Calculated properties

According to PBEsol, a (100)-oriented CdHg$_{4}$Se$_{2}$Te$_{3}$ surface (I$\bar{4}$m2) (6.8 Å slab) has a surface energy per unit area of 0.22 J/m^2.
According to PET-MAD-S 1.6 (machine-learned potential), a (110)-oriented Nb$_{4}$VIr$_{5}$ surface (P4/mmm) (8.0 Å slab) has a surface energy per unit area of 2.95 J/m^2.
At the r2SCAN level, a (101)-oriented Cr$_{3}$B$_{2}$ surface (P4/mbm) (6.3 Å slab) (remark: doubtful: it includes the strain energy of another functional's geometry) shows a surface energy per unit area of 3.33 J/m^2.
According to PBEsol, a (001)-oriented MgCo$_{4}$Ge$_{6}$ surface (I$\bar{4}$2m) (8.6 Å slab) has a surface energy per unit area of 1.59 J/m^2.
According to PET-OMat-S (machine-learned potential), a (110)-oriented WMoPd$_{4}$ surface (P4/mmm) (7.7 Å slab) has a surface energy per unit area of 2.04 J/m^2.
According to r2SCAN, the (110) surface of TaNbW2 (P4/mmm) (11.3 Å film) has a surface energy per unit area of 2.97 J/m^2.
According to LDA, the (100) surface of Co3Pd (I4/mmm) (7.2 Å film) (remark: doubtful: it includes the strain energy of another functional's geometry) has a surface energy per unit area of 2.78 J/m^2.
At the PBEsol level, a (001)-oriented CaMn$_{4}$Ge$_{6}$ surface (I$\bar{4}$2m) (13.1 Å slab) shows a surface energy per unit area of 1.52 J/m^2.
At the PBEsol level, a (11$\bar{2}$0)-oriented PdAs$_{2}$O$_{6}$ surface (P$\bar{3}$1m) (4.9 Å slab) shows a surface energy per unit area of 0.47 J/m^2.
At the r2SCAN level, a (010)-oriented HgGa$_{2}$Se$_{2}$ surface (C2/m) (7.5 Å slab) (remark: doubtful: it includes the strain energy of another functional's geometry) shows a surface energy per unit area of 0.52 J/m^2.
According to PBEsol, a (010)-oriented anticotunnite Mg$_{2}$Si surface (4.2 Å slab) has a surface energy per unit area of 0.84 J/m^2.
According to PBEsol, a (100)-oriented YScIn$_{2}$N$_{4}$ surface (I$\bar{4}$m2) (4.7 Å slab) has a surface energy per unit area of 0.92 J/m^2.